Calculated properties

Gallium substituting for indium in platinum indium arsenide (Pt8In2As) in P4/mmm (1 in 8) was studied in PBEsol, where its substitution energy equals -0.1 eV.
Within optB88-vdW, Sb substituting for W (next to 3 S and 3 Te) in WMoS3Te in P3m1 (1 in 6) (remark: doubtful: it includes the strain energy of another functional's geometry) is found to have a substitution energy of 4.2 eV.